Al replacing Hf in the TiN(001) / a-HfO2 / TiN(001) stack with 5.2 O atoms per nm² in excess, 3.1 Å from the electrode's outer plane at interface 1, in the amorphous HfO2, at a site bonded to 1 N + 7 O, 8.6×10¹³ per cm² / DFT-PBEsol (remark: one site in one model; the defect moves or rebonds away from this site; includes a wider rearrangement of the stack; only its sign was checked against measurements) / shift in electron barrier height (positive if the EWF increases) 0.08 eV